{"formula": "Al2Ni6O9", "sg": "P-31m, No. 162", "xc": "r²SCAN+U", "maximum magnetic moment on an individual atom [Bohr magnetons]": 1.65, "magnetization [T]": 0.00, "magnetic energy difference ΔE = E_other − EFM (lowest-energy other order) [meV per magnetic atom]": -61}
{"formula": "AuNb2S4", "sg": "R-3m", "xc": "r²SCAN+rVV10", "volume per atom [Å³/atom]": 18.9}
{"formula": "Al8La3C8 (0001) surface", "sg": "P-3m1, No. 164", "xc": "r2SCAN meta-GGA", "E_surf [J/m²]": 1.08}
{"formula": "V4HfO6", "sg": "Pnma, No. 62", "xc": "r²SCAN+U", "effective hole mass mh* along the direction of largest mass [m0]": 24.76, "energy separation to the next band at the valence band maximum [eV]": 0.06, "minimum energy spacing between the highest and second-highest valence bands near the band edge [eV]": 0.00, "splitting between the spin-up and spin-down valence band maxima [eV]": 0.00}
{"formula": "Cr4NiKS8 (20-1) surface", "sg": "C2/m, No. 12", "xc": "RPBE", "RPBE molecular adsorption energy of H2O [eV]": -0.44}
{"formula": "GaBe2PN4", "sg": "Pnma, No. 62", "xc": "r²SCAN, without spin-orbit coupling, averaged at 300 K, over all directions", "mean hole effective mass mh* [m0]": 1.68}
{"formula": "Ni9La15O32", "sg": "P1, No. 1", "xc": "r²SCAN+U", "volume per atom [Å³/atom]": 13.5}
{"formula": "SbO5SF", "sg": "P21/c, No. 14", "xc": "r²SCAN+rVV10", "volume per atom [Å³/atom]": 13.2}
{"formula": "MgCsI3 (10-10) surface", "sg": "P63/mmc, No. 194", "xc": "r²SCAN+rVV10", "VBM depth below vacuum [eV]": 5.52}
{"formula": "RhCo2", "sg": "I4/mmm, No. 139", "xc": "r2SCAN meta-GGA", "ΔHf [eV atom⁻¹]": -0.01}
{"formula": "Ba3Ti2O8", "sg": "C2/m, No. 12", "xc": "r²SCAN+U+rVV10", "ΔHf [eV atom⁻¹]": -3.10}
{"formula": "CuLi3F6", "sg": "Ia-3, No. 206", "xc": "r²SCAN+U", "volume per atom [Å³/atom]": 9.9}
{"formula": "Al2BeO4", "sg": "Fd-3m, No. 227", "xc": "HSEsol", "ΔHf [eV atom⁻¹]": -3.14, "experiment": "Al2BeO4 (orthorhombic, Pnma): formation enthalpy = -2301.2 kJ/mol (298 K)"}
{"formula": "Al2S3", "sg": "Pbcn", "xc": "GGA-PBEsol", "magnetic moment per atom [μB/atom]": 0.00}
{"formula": "K3BiO3", "sg": "P213", "xc": "r2SCAN meta-GGA", "magnetic moment per atom [μB/atom]": 0.00}
{"formula": "K2Sr14Ge3Te9", "sg": "P1", "case": "(-121) surface", "xc": "r²SCAN+rVV10", "remark": "may be polar", "E_surf [J/m²]": 0.62}
{"formula": "VKO3", "sg": "Pbcm, No. 57", "case": "hydrogen in an interstitial position (H_i)", "xc": "derived from HSE06, and from the study of a defect (r²SCAN, against HSE06's band edges)", "defect formation energy of hydrogen in the +1 charge state at the hydrogen donor transition level [eV]": 0.88}
{"formula": "TiRe2", "sg": "I4/mmm", "case": "(001) surface", "xc": "r2SCAN meta-GGA", "work function [eV]": 3.29}
{"formula": "AlLi2BS4", "sg": "I-4, No. 82", "xc": "a calculation of effective masses (r²SCAN on HSE06's structure, without spin-orbit coupling)", "abs(Ec↑ − Ec↓) [eV]": 0.00, "vertical energy gap from the conduction band edge to the next band up [eV]": 1.82, "minimum energy spacing between the highest and second-highest valence bands near the band edge [eV]": 0.26, "minimum eigenvalue of the hole effective-mass tensor [m0]": 1.00, "effective hole mass mh* along the direction of largest mass [m0]": 1.23, "splitting between the spin-up and spin-down valence band maxima [eV]": 0.00}
{"formula": "IrOsSiP7 (021) surface", "sg": "P1, No. 1", "xc": "r2SCAN meta-GGA", "remark": "may be polar", "E_surf [J/m²]": 1.57}
{"formula": "Ag2CuGaS4", "sg": "I-42m", "xc": "r2SCAN meta-GGA", "compression modulus [GPa]": 72}
{"formula": "Zn14AgLi", "sg": "Amm2, No. 38", "xc": "r2SCAN meta-GGA", "mass per unit volume [g/cm3]": 7.51, "formation energy with respect to competing phases [meV atom⁻¹]": 36, "atomisation energy per atom [eV atom⁻¹]": 1.60, "DOS at the Fermi level [per eV per atom]": 0.19}
{"formula": "CaSr8BaSi4Se8", "sg": "R-3m, No. 166", "xc": "r2SCAN meta-GGA", "ΔHf [eV atom⁻¹]": -1.80}
{"formula": "Al2GaScO6", "sg": "P21/m, No. 11", "xc": "HSE06 hybrid DFT", "calculated Eg [eV]": 5.73}
{"formula": "HgCa2Ba6Se3O18", "sg": "Immm, No. 71", "xc": "HSE06 hybrid DFT", "calculated Eg [eV]": 2.62}
{"formula": "Cu3Hf8Y2Ca3SrTe6", "sg": "I4/mmm, No. 139", "case": "compare: mixture", "xc": "RPBE", "GGA-RPBE energy gap [eV]": 0.00}
{"formula": "W2CrN3", "sg": "Cmcm, No. 63", "case": "isolated Cu solute atom", "xc": "r2SCAN meta-GGA", "solution energy of Cu [eV]": 0.06, "solution energy of Cu at the solubility limit [eV]": 0.06, "volume change per Cu solute atom [Å^3]": -0.5, "heat of solution at saturation minus that from the element [eV]": 0.00}
{"formula": "ScHfCN", "sg": "P4/nmm", "xc": "r2SCAN meta-GGA", "mass per unit volume [g/cm3]": 8.64, "formation energy with respect to competing phases [meV atom⁻¹]": 31, "atomisation energy per atom [eV atom⁻¹]": 7.32, "DOS at the Fermi level [per eV per atom]": 0.07}
{"formula": "Ru3Ir2ZnSi4", "sg": "P4/mmm", "case": "interstitial H", "xc": "r2SCAN meta-GGA", "change in the cell's net magnetic moment due to a single hydrogen interstitial [Bohr magnetons]": 0.00}
{"formula": "GaZnYGe (0001) surface", "sg": "P-3m1, No. 164", "xc": "r2SCAN meta-GGA", "E_surf [J/m²]": 0.73}
{"formula": "InScAg2S4", "sg": "P2/m, No. 10", "xc": "r²SCAN+rVV10", "volume per atom [Å³/atom]": 19.6}
{"formula": "Ni4YAs2", "sg": "P42/mnm, No. 136", "case": "carbon in an interstitial position (C_i)", "xc": "r2SCAN meta-GGA", "binding energy Eb of one inserted C atom [eV]": -2.11, "lattice volume expansion due to a single carbon interstitial [Å^3]": 10.4, "change in the cell's net magnetic moment due to a single carbon interstitial [Bohr magnetons]": 0.00}